DFT results

Task: estimate the rev-vdW-DF2 result for Cu(P(CH3)3)(acac) adsorbed on Cu(111) (acac: acetylacetonate).
Answer: d_max(C-P) within the adsorbate 1.84 Å